Computed values

HSE06 with spin-orbit coupling where it matters, at 300 K gives HgZnO$_2$ (R$\bar{3}$m) a density-of-states mass of the holes in HSE06 of 5.48 mₑ and a density-of-states mass of the electrons in HSE06 of 0.40 mₑ.
optB86b-vdW predicts that RbSr(CO$_3$)F (P$\bar{6}$m2) has a magnetic moment of 0.00 μB per atom.
DFT (r2SCAN) gives Rb3AlO3 (C2/m) a volume of 19.4 Å³ per atom.
DFT (r2SCAN) predicts that the (10$\bar{1}$1) HfMn$_6$Ge$_6$ surface (P6/mmm) has a surface energy of 1.46 J/m².
r2SCAN+rVV10 gives Tl$_3$SbS$_3$ (R3m) a theoretical least direct gap of 1.59 eV.
DFT (r2SCAN) gives the (110) surface of Ca2Pd2In (C2/c) a surface energy of 0.92 J/m².
r2SCAN+rVV10 predicts that Na$_5$Nd$_4$Si$_4$O$_{16}$F (I$\bar{4}$) has a density of 4.65 g/cm³ and an energy above competing phases of -1 meV/atom.
AMSET without the carriers' screening of phonons (r2SCAN's bands fitted to HSE06's, with spin-orbit coupling) predicts that LiSrSb (Pnma) has a share of polar phonons in the pure crystal's scattering of holes at 900 K of 98 %, a ratio of the best axis's peak power factor with holes at 900 K by AMSET to the worst axis's at that doping of 1.2, a peak power factor with holes at 900 K by AMSET along the best axis of 7.3 μW/(cm K²), a conductivity with 10¹⁹ holes per cm³ at 900 K by AMSET of 27 S/cm and a mobility with 10¹⁹ holes per cm³ at 900 K by AMSET of 17 cm²/(V s).
AMSET without the carriers' screening of phonons (r2SCAN's bands fitted to HSE06's, with spin-orbit coupling) gives NaBiTe$_2$ (R$\bar{3}$m) a share of polar phonons in the pure crystal's scattering of electrons at 600 K of 96 %, a ratio of the best axis's peak power factor with electrons at 600 K by AMSET to the worst axis's at that doping of 85.0, a peak power factor with electrons at 600 K by AMSET along the best axis of 6.6 μW/(cm K²), a conductivity with 10¹⁹ electrons per cm³ at 600 K by AMSET of 57 S/cm and a mobility with 10¹⁹ electrons per cm³ at 600 K by AMSET of 35 cm²/(V s).
DFT (r2SCAN) predicts that NaLa(CO$_3$)$_2$ (Pmc2$_1$) has a lattice thermal conductivity along a at 300 K by the Boltzmann equation in r2SCAN of 1.85 W/(m K), a lattice thermal conductivity along b at 300 K by the Boltzmann equation in r2SCAN of 1.33 W/(m K), a lattice thermal conductivity along c at 300 K by the Boltzmann equation in r2SCAN of 1.92 W/(m K), a free path beyond which half of the heat is carried at 300 K by the Boltzmann equation in r2SCAN of 13.6 nm, a mean lattice thermal conductivity with one isotope of each element at 300 K by the Boltzmann equation in r2SCAN of 1.72 W/(m K) and a share of the heat-carrying phonons' scattering that is by four-phonon collisions at 300 K by the Boltzmann equation in r2SCAN of 26.3 %.
full matrix elements in PBEsol, on HSE06's bands predicts that Zn$_2$GeSe$_4$ (I$\bar{4}$2m) has an electron mobility from full matrix elements of 380 cm²/(V s) and a hole mobility from full matrix elements of 37 cm²/(V s).
DFT (r2SCAN) gives CaCdZn$_2$O$_4$ (I$\bar{4}$2m) a volume of 14.1 Å³ per atom.